compound  space group  method  energy of mixing from CoAsS and CoSbS in the Pca21 structure [meV/atom]
Co₄Sb₃AsS₄  P1  LDA  18.67